DFT results

| Crystal | Symmetry | System | Method | Remark | Result |
|---|---|---|---|---|---|
| adsorbed Pt monomer at a type-B step (triangular microfacet) on Pd(111) | - | - | transition-state theory on r2SCAN+rVV10 with PBEsol's prefactor | this method missed its lab check on barriers; the adatom is metastable, as it's lower once it enters or rearranges the surface; the slab's magnetism may be an artefact; the prefactor is assumed, and may be tenfold off | exchange-mediated step-descent rate per path, 25 °C 4.3e+09 s⁻¹; exchange-mediated step-descent rate per path, 100 °C 1.4e+10 s⁻¹; exchange-mediated step-descent rate per path, 250 °C 5.6e+10 s⁻¹ |
| diamond-cubic Ge | - | Li$_{i}$-V$_{Ge}$ associate, N↑ − N↓ equivalent to 1 μB at q = -2 and 0 μB at q = -3 | HISS | from an extrapolated curve; such values missed their lab check | relaxation energy in charge state -2, from the equilibrium geometry of charge state -3 0.22 eV; Huang–Rhys factor S for relaxation in charge state -2 from the geometry of charge state -3 17 |
| hydroxylated α-Al$_2$O$_3$(0001) with 15.3 bridging OH per nm² | - | reaction O-H* + O-AlH2(NEtMe2)* → (O)2AlH(NEtMe2)* + H2 (later ligand exchange; following O-H* + AlH3(NEtMe2) → O-AlH2(NEtMe2)* + H2; the grafted Al is bonded to one O and one OH of the surface), calculated in a cell of 1.37 square nanometers | transition-state theory on r2SCAN+rVV10 | this method missed its lab check on barriers | log₁₀ k at 100 °C (barrier crossing, k in s⁻¹) 7.4; log₁₀ k at 200 °C (barrier crossing, k in s⁻¹) 8.6; log₁₀ k at 300 °C (barrier crossing, k in s⁻¹) 9.4; log₁₀ k at 400 °C (barrier crossing, k in s⁻¹) 9.9 |
| reaction Ti(CH$_3$)Cl$_3$(g) + SiHCl$_3$(g) → Ti(SiCl$_3$)(CH$_3$)Cl$_2$(g) + HCl(g) | - | - | transition-state theory with Eckart tunneling on ωB97M-V//ωB97X-D3(BJ) | not checked against measurements | log10 of the bimolecular rate constant in cm³/(molecule·s) at 100 °C (high-pressure limit) -43.0; log10 of the bimolecular rate constant in cm³/(molecule·s) at 200 °C (high-pressure limit) -37.1; log10 of the bimolecular rate constant in cm³/(molecule·s) at 300 °C (high-pressure limit) -33.3; log10 of the bimolecular rate constant in cm³/(molecule·s) at 400 °C (high-pressure limit) -30.5 |
| interstitial Sn in amorphous Mo$_2$C | - | optimized from starting points in the largest free-volume pockets, avg. over sites | r2SCAN | a learned potential made the glass | Bader partial charge of tin at rest, not at the saddle point 0.06 e; V$_B$(Sn), relaxed site 17.7 Å^3; local moment on the Sn atom at its resting site 0 μ_B; nearest-neighbour distance from Sn at its equilibrium position 2.45 angstrom |
| HfZrO4 | Pc | N on O's site next to Sc on Hf's site, polar orthorhombic phase, Hf and Zr in alternate (001) planes, charge +3, spin 1/2, on the O site with 2 Hf and 1 Zr at a mean 2.11 Å, about C1 symmetry, nucleus: Zr with 7 O at 2.09 to 2.31 Å, 3.06 Å from the atom with the most spin | HSE06 | the isotropic part is numerically unsure by about 3 MHz; the isotropic part lacks core polarization | ⁹¹Zr isotropic hyperfine coupling constant -19.0 MHz |
| clean Si(001)-2×1 | - | band of the wag of AsH2 bonded to Si (mixed with the antisymmetric Si-C stretch of CH bonded to three Si; skeletal bend at CH bonded to three Si; one mode per cell) at the reacting site after the step AsH3(g) → AsH2* + H* (at the two atoms of one dimer (bare Si and bare C)), 2.4 nm² cell | PBEsol | not checked against measurements; the product may have lower forms; less sure, as it couples to atoms that were held; rough, from few k-points | integrated IR absorption intensity per cell, summed over both in-plane polarisations 10 km/mol |
| indium zinc oxide (amorphous, 1 In per 2 Zn) | - | Zn atom (bonded to 4 O at 1.91 to 2.06 Å), defect-free, melt-quenched sample 4 | r2SCAN | such values missed their lab check; a learned potential made the glass | C_Q(⁶⁷Zn) 23.6 MHz; quadrupolar asymmetry 0.30 |
| initially unpassivated gold (100) surface with sulfur adsorbed to an areal density of 0.7 atoms/nm² | - | reaction S(g) → S(surface), simulation cell with a 1.34 nm² cross-section parallel to the surface | rev-vdW-DF2//r2SCAN+rVV10 | r2SCAN+rVV10 missed its lab check | average reaction energy from zero to this coverage -3.77 eV |
| β-Ga2O3 | C2/m | Li on Ga's site next to Si on Ga's site, in its lowest form at each charge | HSE06 | not checked against measurements | E$_f$(strained) − E$_f$(unstrained) for q = -1 at E$_F$ = E$_{VBM}$, hydrostatic ΔV/V$_0$ = -1.5% -31 meV; E$_f$(strained) − E$_f$(unstrained) for q = -1 at E$_F$ = E$_{VBM}$, hydrostatic ΔV/V$_0$ = +1.5% 16 meV; ΔE$_{form}$ (-2% biaxial strain, (001) plane, q = -1, E$_F$ at VBM) -57 meV; ΔE$_{form}$ (+2% biaxial strain, (001) plane, q = -1, E$_F$ at VBM) -131 meV; formation energy relative to the unstrained crystal at -1% strain under [100] uniaxial stress, charge -1, Fermi energy at the valence band edge 7 meV; formation energy relative to the unstrained crystal at +1% strain under [100] uniaxial stress, charge -1, Fermi energy at the valence band edge -15 meV |
| GaAlSb2 | P-4m2 | B on Sb's site, an ordered alloy | DD-RSH-CAM | a further charge may be stable | maximum stable charge state 0.00 e; lowest stable charge state q -2 e |
| monoclinic ZrO$_2$ | P2$_1$/c, No. 14 | V$_{O}$-Sc$_{Zr}$ associate, charge +2, spin 1/2, on the O site with 3 Zr at a mean 2.09 Å, about C1 symmetry, nucleus: Zr with 6 O at 2.03 to 2.26 Å, 3.61 Å from the atom with the most spin | r2SCAN on HSE06 geometries | the isotropic part lacks core polarization; in a test radical the isotropic part was over 25% off the all-electron value | b(⁹¹Zr) (axial hf coupling, A∥ = a + 2b) -0.34 MHz |